Calculated properties

| Compound | Symmetry | System | Theory | Remark | Result |
|---|---|---|---|---|---|
| InGaZnO4 (R3m) doped with silicon to 4.9×10²⁰ atoms/cm³ (4% of the indium sites) | - | crystal with separate Ga and Zn layers, neutral dopants in a periodic supercell, undoped r2SCAN lattice parameters, without SOC | TASK on r²SCAN geometries | the same calculation in HSE06 missed its lab check | rise of the absorption edge (undoped host with as many electrons in rigid bands) 0.721 eV; optical effective mass (undoped host with as many electrons in rigid bands) 0.369 m_e; unscreened plasma energy (undoped host with as many electrons in rigid bands) 1.35 eV |
| dimethylaminosilane on a clean copper (100) surface | - | non-dissociative adsorption, θ = 0.99 nm⁻² | r²SCAN+rVV10 | - | shortest bond from adsorbate Si to surface Cu 2.42 Å; shortest bond from adsorbate N to surface Cu 2.09 Å; shortest bond from adsorbate H to surface Cu 1.60 Å; largest change in Si-H bond length on adsorption 0.229 Å; largest change in Si-N bond length on adsorption 0.105 Å; largest change in C-N bond length on adsorption 0.023 Å |
| SiMe3Cl adsorbed on α-cristobalite SiO2(101) with 4.9 Si-CH3 per nm² | - | non-dissociative adsorption, θ = 0.61 nm⁻² | RPBE-D3//r²SCAN+rVV10 | not checked against measurements | adsorption energy (negative if bound) -0.39 eV |
| diamond-cubic Ge | Fd-3m | P on Ge's site next to a vacancy of Ge, at the measured lattice, charge -3, atom: Ge with 1 P at 2.38 Å and 3 Ge at 2.45 to 2.48 Å, 2.4 Å from the defect | DFT-r2SCAN | - | Bader charge of Ge (ground state) 0.15 e; change in the Bader charge of Ge (from the perfect crystal) 0.15 e |
| (2×1) phase of Cl-covered Si(001) | - | reaction SiH3(g) + Cl* → SiH3Cl(g) (abstraction by a radical) at a surface Si atom, cell cross-section 2.36 nm² parallel to the surface | transition-state theory on r²SCAN+rVV10 | this method missed its lab check on barriers; a barrierless path may exist | log10 of the rate of crossing the barrier in s⁻¹ (from the gas at 1 Torr, per free site, 400 °C) 3.2; log10 of the rate of crossing the barrier in s⁻¹ (from the gas at 1 Torr, per free site, 600 °C) 3.4; log10 of the rate of crossing the barrier in s⁻¹ (from the gas at 1 Torr, per free site, 800 °C) 3.5; log10 of the rate of crossing the barrier in s⁻¹ (from the gas at 1 Torr, per free site, 1000 °C) 3.7 |
| isolated system of one neutral nitrogen atom and one neutral potassium atom | - | state: lowest found, energy reference: free atoms | scalar-relativistic r²SCAN | not checked against measurements | interaction energy (1.4 Å apart) 4.141 eV; interaction energy (1.5 Å apart) 2.976 eV; interaction energy (1.6 Å apart) 2.210 eV; interaction energy (1.8 Å apart) 0.485 eV; interaction energy (2 Å apart) -0.596 eV; interaction energy (2.2 Å apart) -1.000 eV |
| bare CoSi2(111), ending in a Si-Co-Si trilayer | - | N atom (bonded to H and 2 C) of intact adsorbed pyrrole, coverage 0.91 per nm² | r²SCAN ΔSCF on r²SCAN+rVV10 geometries | not checked against measurements | core-level N 1s binding-energy shift (relative to N bonded to H and 2 C in gaseous pyrrole, after adding the adsorbate-free surface's work function) -0.99 eV; initial-state part of the N 1s shift (relative to N bonded to H and 2 C in gaseous pyrrole, after adding the adsorbate-free surface's work function) 2.07 eV; final-state (screening) part of the N 1s shift (relative to N bonded to H and 2 C in gaseous pyrrole, after adding the adsorbate-free surface's work function) -3.06 eV |
| SiHI2(a) → SiI2(a) + H(a) on the Si-terminated (10-12) face of NbSi2 | - | - | r²SCAN+rVV10//rev-vdW-DF2 | the same calculation in rev-vdW-DF2 missed its lab check | activation barrier from the adsorbed reactant 0.19 eV |
| the gas-phase dissociative ionization e⁻ + BMe3(AsH3) → BMe2(AsH3) + CH3⁺ + 2 e⁻ | - | - | B2GP-PLYP-D3(BJ)//ωB97X-D3(BJ) | not checked against measurements | thermochemical threshold energy at 0 K 13.68 eV |
| gas-phase dissociation Ta(NMe2)2 → Ta(NMe2) + NMe2 | - | - | B2GP-PLYP-D3(BJ)//ωB97X-D3(BJ) | not checked against measurements; spin-contaminated | bond dissociation energy at 0 K 4.08 eV |
| gaseous TeCl(NH2) | - | name: amidochlorotellurium | ωB97M-V//ωB97X-D3(BJ) | - | Te 5p share of the extra electron's orbital in the relaxed anion 70 %; N 2p share of the extra electron's orbital in the relaxed anion 14 %; Cl 3p share of the extra electron's orbital in the relaxed anion 13 %; root-mean-square radius of the extra electron's orbital in the relaxed anion 2.0 Å |
| OH-terminated monoclinic HfO2(-111) (2.3 terminal and 2.3 bridging OH nm⁻²) | - | tetrakis(dimethylamido)hafnium adsorbed, cell footprint 1.31 nm² | transition-state theory on r²SCAN+rVV10 | not checked against measurements | Arrhenius activation energy of molecular desorption (250 °C) 2.95 eV; log10 of the prefactor of molecular desorption in s⁻¹ (250 °C) 25.3; log10 of the rate constant of molecular desorption in s⁻¹ (150 °C) -9.8; log10 of the rate constant of molecular desorption in s⁻¹ (250 °C) -3.1; log10 of the rate constant of molecular desorption in s⁻¹ (350 °C) 1.5; log10 of the rate constant of molecular desorption in s⁻¹ (450 °C) 4.7 |
| monoclinic InGaZnO4 | P2/m | O(i)–Al(Ga) center, ordered cations, ground-state configuration in each charge state | DFT-r2SCAN | not checked against measurements | relaxation volume (charge +2, Fermi level at the valence band top) 13.1 Å³; relaxation volume (charge +2, Fermi level at the conduction band bottom) 19.4 Å³; slope of the formation energy with tensile biaxial strain in the (001) plane (charge +2, Fermi level at the valence band top) 45 meV/%; slope of the formation energy with tensile strain under uniaxial stress along [100] (charge +2, Fermi level at the valence band top) -79 meV/% |
| Se substitutional at the Mo site of freestanding single-layer 2H-MoSe2 | - | - | r²SCAN+rVV10 | - | most stable charge with Fermi level in mid gap 0.00 e |
| gaseous Si(OtBu)3 | - | name: tris(tert-butoxo)silicon | B2GP-PLYP-D3(BJ)//ωB97X-D3(BJ) | not checked against measurements | vertical ionization energy 6.81 eV; adiabatic ionization energy 5.26 eV; vertical electron affinity 0.13 eV; adiabatic electron affinity 1.16 eV; anion vertical detachment energy 2.04 eV |
| elementary step MoO2* + * → MoO* + O* on Mo(111) | - | - | harmonic transition-state theory on rev-vdW-DF2 | this method missed its lab check on barriers | log10 of the forward rate constant in s⁻¹ (200 °C) 1.3; log10 of the forward rate constant in s⁻¹ (300 °C) 3.4; log10 of the forward rate constant in s⁻¹ (400 °C) 4.8; log10 of the backward rate constant in s⁻¹ (300 °C, per site at unit coverages) 7.1 |